crystal & symmetry & system & functional & total DOS at the Fermi energy [states/eV per atom] \\
\hline
TiMoSe$_4$ & P-6m2 & at 6 GPa & LDA & 0.285 \\